Computed values

* iridium silicide (IrSi) (Pnma), point defect Ir_{i}: RPBE (remark: not checked against measurements; the perfect crystal would probably distort at 0 K; the crystal distorts easily, so it may depend on the cell; may not be converged with the cell's size) effective energy of formation of the defect at 300 °C, stoichiometric crystal 1.80 eV
* hafnium silicide (HfSi) (Pnma), point defect Si_{i}: GGA-PBEsol (remark: not checked against measurements) effective energy of formation of the defect at 300 °C, stoichiometric crystal 4.53 eV
* Sc adatom on a CrB-type ScSi(001) surface terminated by both Sc and Si atoms, unreconstructed surface: GGA-PBEsol (remark: not checked against measurements; uses lower magnetic states in which it wasn't relaxed) 300 °C effective formation energy referred to the bulk crystal at stoichiometry 1.40 eV
* the Al vacancy on Al/Y-terminated C15 Al2Y(111), ideal cut, lowest-energy termination: RPBE (remark: not checked against measurements; a lower form of the defect may exist; uses lower magnetic states in which it wasn't relaxed; this ideal face wouldn't be stable in equilibrium) 300 °C effective formation energy referred to the bulk crystal at stoichiometry 1.25 eV
* hafnium vacancy on the Al/Hf-terminated (001) face of HfAl in the CrB structure, unreconstructed surface: GGA-PBEsol (remark: not checked against measurements; its lowest form is Al vacancy plus Al on Hf's site; this ideal face wouldn't be stable in equilibrium) 300 °C effective formation energy referred to the bulk crystal at stoichiometry 0.70 eV
* the Al adatom on Al-terminated D513 Cu2Al3(0001), top atoms shifted to the lowest form found in the cut's own cell: RPBE (remark: not checked against measurements; this form of the face wouldn't be stable in equilibrium) 300 °C effective formation energy referred to the bulk crystal at stoichiometry -0.53 eV
* surface Si vacancy on Si-terminated LaSi2(112) (ThSi2 structure), non-reconstructed surface, lowest-γ termination: RPBE (remark: not checked against measurements; this ideal face wouldn't be stable in equilibrium) 300 °C effective formation energy referred to the bulk crystal at stoichiometry 0.86 eV
* molybdenum silicide (Mo3Si) (Pm-3n), complex of one Mo atom on an Si site and one Si vacancy: GGA-PBEsol (remark: the same calculation in r2SCAN missed its lab check on diffusion in compounds) effective energy of formation of the defect at 300 °C, stoichiometric crystal 4.83 eV
* Al3V (I4/mmm), V on Al's site paired with one Al vacancy, D022 structure: RPBE (remark: the same calculation in r2SCAN missed its lab check on diffusion in compounds; uses lower magnetic states in which it wasn't relaxed) effective energy of formation of the defect at 300 °C, stoichiometric crystal 2.54 eV
* Al-Zr compound Al3Zr (I4/mmm), complex of one Al atom on an Zr site and one Zr vacancy, D0₂₃ structure: r²SCAN (remark: this method missed its lab check on diffusion in compounds) effective energy of formation of the defect at 300 °C, stoichiometric crystal 3.63 eV
* Al vacancy on Al/Ta-terminated D022 Al3Ta(112), unreconstructed surface: r²SCAN (remark: not checked against measurements; its lowest form is Ta vacancy plus Ta on Al's site) 300 °C effective formation energy referred to the bulk crystal at stoichiometry 1.25 eV
* the Pt vacancy on Si-terminated I4/mmm Pt2Si(001), ideal cut, lowest-energy termination: RPBE (remark: not checked against measurements; this ideal face wouldn't be stable in equilibrium) 300 °C effective formation energy referred to the bulk crystal at stoichiometry 0.95 eV
* Ni_ad on Ni/Si-terminated L1_2-Ni3Si(100), lowest-energy displacement pattern found for the top atoms in the termination's own unit cell: GGA-PBEsol (remark: not checked against measurements; uses lower magnetic states in which it wasn't relaxed) 300 °C effective formation energy referred to the bulk crystal at stoichiometry 0.80 eV
* the Si adatom on Ca/Si-terminated R-3m CaSi2(10-11), ideal cut, lowest-energy termination: GGA-PBEsol (remark: not checked against measurements; may include the magnetism of the slab's underside; uses lower magnetic states in which it wasn't relaxed; this ideal face wouldn't be stable in equilibrium) 300 °C effective formation energy referred to the bulk crystal at stoichiometry -0.58 eV
* Al_ad on Al-terminated RhAl(111) (CsCl type), non-reconstructed surface, lowest-γ termination: r²SCAN (remark: not checked against measurements; this ideal face wouldn't be stable in equilibrium) 300 °C effective formation energy referred to the bulk crystal at stoichiometry -0.01 eV
* silicon adatom on the mixed calcium–silicon termination of CrB-type CaSi(001), unreconstructed surface: GGA-PBEsol (remark: not checked against measurements; this ideal face wouldn't be stable in equilibrium) 300 °C effective formation energy referred to the bulk crystal at stoichiometry -0.02 eV
* Mo-Al compound Mo3Al (Pm-3n), point defect V_{Mo}: r²SCAN (remark: this method missed its lab check on diffusion in compounds) effective energy of formation of the defect at 300 °C, stoichiometric crystal 3.27 eV
* the Ti vacancy on Si/Ti-terminated FeB-type TiSi(101), ideal cut, lowest-energy termination: RPBE (remark: not checked against measurements) 300 °C effective formation energy referred to the bulk crystal at stoichiometry 0.87 eV
* Al adatom on the Ca-terminated C15 Al2Ca(100) surface, non-reconstructed surface, lowest-γ termination: GGA-PBEsol (remark: not checked against measurements; this ideal face wouldn't be stable in equilibrium) 300 °C effective formation energy referred to the bulk crystal at stoichiometry 0.46 eV
* Si vacancy on Si-terminated W5Si3-type W5Si3(110), lowest-energy displacement pattern found for the top atoms in the termination's own unit cell: GGA-PBEsol (remark: not checked against measurements) 300 °C effective formation energy referred to the bulk crystal at stoichiometry 1.72 eV
* the Al vacancy on Al-terminated L12 Al3Sc(210), ideal cut, lowest-energy termination: r²SCAN (remark: not checked against measurements; its lowest form is 2 × Al vacancy plus Al adatom; a lower form of the defect may exist; uses lower magnetic states in which it wasn't relaxed; this ideal face wouldn't be stable in equilibrium) 300 °C effective formation energy referred to the bulk crystal at stoichiometry 0.01 eV
* Zr-Al compound Zr4Al3 (P6/mmm), point defect V_{Al}: RPBE (remark: the same calculation in r2SCAN missed its lab check on diffusion in compounds) effective energy of formation of the defect at 300 °C, stoichiometric crystal 1.91 eV
* the Zr vacancy on Si-terminated C49 ZrSi2(130), ideal cut, lowest-energy termination: r²SCAN (remark: not checked against measurements; its lowest form is Si vacancy plus Zr vacancy plus Si adatom; a lower form of the defect may exist; this ideal face wouldn't be stable in equilibrium) 300 °C effective formation energy referred to the bulk crystal at stoichiometry 0.34 eV
* Al-Li compound Al3Li (Pm-3m), paired Al and Li vacancies: GGA-PBEsol (remark: the same calculation in r2SCAN missed its lab check on diffusion in compounds; its lowest form is 2 × Li vacancy plus Li on Al's site) effective energy of formation of the defect at 300 °C, stoichiometric crystal 1.60 eV